Calculated properties

compound, case, theory, remark, result
"hydroxylated monoclinic ZrO2(-111), with 4.5 bridging OH per nm²", "reaction O-H* + MoCl5 → O-MoCl4* + HCl at a full inhibitor layer of acetic acid (bound by AcOH + OH* → C2H3O2* + H2O; 4.5 per nm²), less one molecule per cell,, 1.33 nm² cell, gas at 10 Pa", transition-state theory on HSE06-D3(BJ)//r²SCAN+rVV10, not checked against measurements; an unconfirmed saddle; with estimated vibrations, "log₁₀ of the net reaction rate per surface site (s⁻¹) at 250 °C, side reactions ignored 4.1; log₁₀ of the net reaction rate per surface site (s⁻¹) at 400 °C, side reactions ignored 3.6; log₁₀ of the net reaction rate per surface site (s⁻¹) at 550 °C, side reactions ignored 3.0"
amorphous HfO2 surface with an OH density of 6.7 nm⁻², "reaction [C2H3O2]* + Hf(OtBu)4 → OtBu* + [C2H3O2]Hf(OtBu)3* (Hf(OtBu)4 = tetrakis(tert-butoxo)hafnium) at a full inhibitor layer of acetic acid (bound by AcOH + OH* → C2H3O2* + H2O; 6.7 per nm²), cell footprint 1.19 nm², gas pressure set to 10 Pa", transition-state theory on r²SCAN+rVV10, "not checked against measurements; from a constrained structure, not a true saddle; one patch of a glass that a learned potential made; other bonds change too; with estimated vibrations", log10 of the rate constant of the reverse reaction in s⁻¹ at 250 °C 12.4
non-crystalline In-Ga oxide of metal composition In:Ga = 1:1, "In atom (with a share of the trapped electrons; neighbours O at 2.09, 2.19, 2.29 and 2.38 Å; nearest metal In at 2.87 Å; 1.55 Å from the defect) at an O vacancy (charge 0; the missing O was bonded to 2 In and 1 Ga; nearest metals In at 1.6 Å, In at 1.8 Å, Ga at 2.2 Å, Ga at 3.6 Å and Ga at 3.7 Å)", r²SCAN, not checked against measurements; a learned potential made the glass; with the core hole its sign may differ, initial-state chemical shift of the In 1s binding energy from its mean in the defect-free film 0.04 eV; change in the atom's initial-state In 1s binding energy on introducing the defect 0.31 eV
"O-precovered Ru(0001) (0.25 ML, hcp sites, 2×2)", "surface Ru atom (bonded to H and 9 Ru, and to C of the adsorbate; 1.2 Å below the adsorbate-free surface's top heavy atom) beside reacted AlMe3 (split into C2H6Al (on O and Ru) and CH3 (on Ru)), surface coverage 0.99 nm⁻²", PBEsol ΔSCF on r²SCAN+rVV10 geometries, "its lab check passed, but had no case like this; other products may be lower", BE(Ru 3d5/2) relative to the Fermi edge with single-line experimental calibration 279.68 eV; Ru 3d5/2 core-level shift with respect to the substrate line -0.31 eV